Within HSE06, tungsten selenide (W3Se4) in P63/m (fixed Nb3Se4 cell) (remark: doubtful: the average over energy may be far from the value at the Fermi level itself, and can even change the other way) is found to have a density of states within about 0.4 eV of the Fermi level of 0.449 states/eV per atom.